Calculations on the (010) NaRhPb2 surface (Cmcm) with r2SCAN yield an E_vac − EF of 3.08 eV.
With r2SCAN, we obtain for the (101) ScHf5N5 surface (C2/m) an E_vac − EF of 2.59 eV.